Calculations on Fe2Ni8In [C2/m] with r2SCAN yield an average Bader charge of Fe of 0.46 e, an average Bader charge of Ni of -0.17 e and an average Bader charge of In of 0.48 e. With r2SCAN, we obtain for Pt [I4/mmm] a number of electrons in occupied 5d states per Pt atom of 8.9 and a centroid of the occupied Pt 5d PDOS (E_F = 0) of -3.39 eV. With r2SCAN, we obtain for Ti2AlC MAX phase [P63/mmc] a bare plasma frequency ω_pl of 3.95 eV, a root-mean-square Fermi velocity of 5.18 ×10⁵ m/s, a figure of merit ρ_0λ of 16.7 ×10⁻¹⁶ Ω m², a smallest intraband plasma frequency of 2.23 eV, a maximum plasma energy ħω_p of 4.57 eV and a ρλ product along the best axis of 12.4 ×10⁻¹⁶ Ω m². With r²SCAN+rVV10, we obtain for CsRbTlBi [Imm2] a number of electrons in occupied 5p states per Cs atom of 5.9, a centroid of the occupied Cs 5p PDOS (E_F = 0) of -10.16 eV, a number of electrons in occupied 4p states per Rb atom of 6.0, a centroid of the occupied Rb 4p PDOS (E_F = 0) of -13.10 eV, a number of electrons in occupied 6s states per Tl atom of 1.7 and a centroid of the occupied Tl 6s PDOS (E_F = 0) of -6.26 eV. Calculations on Y5Sc4Ir4 [I4/m] with r2SCAN yield a number of electrons in occupied 4d states per Y atom of 2.0, a centroid of the occupied Y 4d PDOS (E_F = 0) of -2.01 eV, a number of electrons in occupied 3d states per Sc atom of 1.8, a centroid of the occupied Sc 3d PDOS (E_F = 0) of -1.97 eV, a number of electrons in occupied 5d states per Ir atom of 8.2 and a centroid of the occupied Ir 5d PDOS (E_F = 0) of -2.72 eV. Calculations on Ca2MgO3 [P-3m1] with r2SCAN yield a stiffness coefficient c11 of 230 GPa, a stiffness coefficient c12 of 82.1 GPa, a stiffness coefficient c13 of 67.5 GPa, a stiffness coefficient c33 of 263 GPa, a stiffness coefficient c44 of 89.1 GPa and a stiffness coefficient c14 of -10.9 GPa. With r2SCAN, we obtain for Ti5Zn2In [I4/mmm] a shortest Ti–Zn distance of 2.77 Å and a shortest Ti–In distance of 2.87 Å. With r2SCAN, we obtain for Y6PdCu5 [Cmmm] a reflectivity at 450 nm of 32 %, a reflectivity at 550 nm of 41 %, a reflectivity at 633 nm of 47 % and a reflectivity at 650 nm of 51 %.